Computed values

According to DFT (r2SCAN), orthorhombic Ca$_5$PtAg$_2$ (space group Pbam, #55) has a Ca 3d projected DOS at the Fermi level (states/eV per Ca atom) of 0.42, a Pt 5d projected DOS at the Fermi level (states/eV per Pt atom) of 0.059 and an Ag 4d projected DOS at the Fermi level (states/eV per Ag atom) of 0.021.